DFT results

According to r²SCAN, Li₅SbSe₄ [Immm, #71] has a field gradient Vzz (Sb) of 2.74 ×10²¹ V/m², a field gradient's asymmetry (Sb) of 0.51, a quadrupole coupling size (Sb) of 36.0 MHz and a highest NQR line (Sb) of 10.3 MHz.

According to r²SCAN shifted to the HSE06 gap, CdSbS2Br [C2/m] has a refractive index at 589 nm (at 33° from c) of 2.67, a refractive index at 589 nm (at 35° from a) of 3.09 and a refractive index at 589 nm (along b) of 3.21.

At the r²SCAN level, Cu4PbP10 [R3m] shows a bulk modulus of 79 GPa.

At the r²SCAN shifted to the HSE06 gap level, AmHf(BO₃)₂ [R3̄c, #167] shows a refractive index at 589 nm (across c) of 2.03 and a refractive index at 589 nm (along c) of 2.05.

At the r²SCAN level, EuVO4 [I41/a] shows a nearest neighbours (V–O) of 1.72 Å and a nearest neighbours (Eu–O) of 2.41 Å.

At the r²SCAN level, ScMg₂Ag₃ [P4/mmm, #123] shows a permittivity at 633 nm (ε1) of -8.4 and a permittivity at 633 nm (ε2) of 12.

At the r²SCAN+rVV10 level, TlZnInSe₃ [P2₁/m, #11] shows a formation energy of -0.66 eV/atom.

According to r²SCAN, W₄Fe₃ [P6/mmm, #191] has a resistivity times mean free path along worst axis of 17.3 ×10⁻¹⁶ Ω m².

At the r²SCAN level, BaRh4Sn6 [I-42m] shows an elastic constant (C11) of 196 GPa, an elastic constant (C12) of 48.2 GPa, an elastic constant (C13) of 63.7 GPa, an elastic constant (C33) of 218 GPa, an elastic constant (C44) of 59.3 GPa and an elastic constant (C66) of 26.2 GPa.

According to r²SCAN, Sc₅Mg₂Rh₂Cu [P4/mbm, #127] has an electrons per atom (filled shells, Sc 3d) of 1.9, a band centre from the Fermi level (filled shells, Sc 3d) of -1.75 eV, an electrons per atom (filled shells, Rh 4d) of 8.5, a band centre from the Fermi level (filled shells, Rh 4d) of -2.84 eV, an electrons per atom (filled shells, Cu 3d) of 9.7 and a band centre from the Fermi level (filled shells, Cu 3d) of -3.31 eV.

At the r²SCAN level, SrAuGa₂Ge [Imm2, #44] shows a reflectance (450 nm) of 49 %, a reflectance (550 nm) of 52 %, a reflectance (633 nm) of 60 % and a reflectance (650 nm) of 61 %.

At the HSE06 level, radon(IV) fluoride [P2₁/c, #14] shows a computed band gap of 4.40 eV.

At the r²SCAN+U level, Li2CuNiO4 [C2/c] shows an electron mass (along b) of 2.2 m_e, an electron mass (at 7° from [10−1]) of 2.5 m_e and an electron mass (at 15° from [101]) of 4.7 m_e.

According to r²SCAN, La₈PdPt₅ [I4̄, #82] has a states at the Fermi level of 1.06 per eV per atom.

According to r²SCAN, Ag3Al5 [C2/m] has a volume of 16.4 Å³/atom.

According to r²SCAN+U, Mn₂HfTiO₆ [R3, #146] has a sizes of spin moments (with spin-orbit coupling, Mn) of 4.16 μB.